* MnCo6Pt (P4/mmm), -0.75% biaxial strain in the (100) plane: GGA-PBEsol average DOS within approximately ±0.2 eV of the Fermi level 1.569 states/eV per atom, spin polarization near E_F -13.62 %, highest spin moment of any atom 1.434 Bohr magnetons, total energy per atom referenced to zero strain 1.200 meV per atom, mean in-plane stress (negative in compression) -1.936 GPa
* YPtSb (F-43m): GGA-PBEsol lowest q = 0 optical phonon frequency ν_opt (minus sign if imaginary) 131.9 cm-1
* hexagonal AlBN2 (P-6m2): MACE-MPA-0 (machine-learned potential) (remark: doubtful: it includes the strain energy of another functional's geometry) ΔE_f -0.45 eV/atom
* trigonal ordered AlP0.5As0.5 (P3m1): HSE computed E_g^dir 2.975 eV
* rhombohedral KScO2 (R-3m), +1.6% (0001) biaxial strain: DFT-LDA computed E_g^dir 3.885 eV
* cubic AlCNi3 (Pm-3m): GGA-PBE lattice parameter a 3.773 Å, mass density 6.647 g/cm^3, mean nearest-neighbour (NN) spacing 2.043 Å, shortest Ni–X distance (X in the first shell) 1.887 Å, largest Ni–ligand distance in the first coordination shell 1.887 Å
* monoclinic ordered CGe0.6Si0.4 (Cm): PET-MAD-S 1.6 (machine-learned potential) V/N 11.4 A^3/atom
* orthorhombic Au4PdIn2Sn (Pmm2): GGA-PBEsol (remark: doubtful: the k-mesh, or the interpolation on it, may be too coarse) average DOS within approximately ±0.2 eV of the Fermi level 0.319 states/eV per atom
* tetragonal Sr2TiSnO6 (I4/m), +1% (001) biaxial strain: rigid-ion Morse (force field) (remark: doubtful) V/N 12.9 A^3/atom
* BaB2CrO6 (R-3): PBE+U lattice parameter a 5.031 Å, length of lattice vector c 17.00 Å
* hexagonal-diamond Ge (P63/mmc), +1.2% biaxial strain in the (0001) plane: rev-vdW-DF2 total energy per atom referenced to zero strain 3.232 meV per atom, mean in-plane stress (negative in compression) 1.775 GPa
* trigonal ordered CdSe0.5Te0.5 (P3m1): bond-order (force field) energy relative to the Pmc21 phase 12.74 meV per atom
* tetragonal EuIr4B4 (P42/n): PBE+U ΔE_f -0.47 eV/atom
* rhombohedral GaInAsBi (R3m): GGA-PBE ΔE_f -0.12 eV/atom
* monoclinic ordered Hf1.5Zr1.5N2 (C2/m), uniaxial [001] strain of +1.5%: GGA-PBE lattice parameter a 15.70 Å, unit-cell parameter b 3.237 Å, length of lattice vector c 5.705 Å, mass density 9.978 g/cm^3, mean nearest-neighbour (NN) spacing 2.283 Å, shortest Zr–X distance (X in the first shell) 2.280 Å
* trigonal ordered In0.5Ga0.5Sb (P3m1), -3% axial strain along [11-20] at fixed cross-section: PET-OMAD-S (machine-learned potential) (remark: without LO-TO splitting) highest optical phonon frequency at Γ 207 cm-1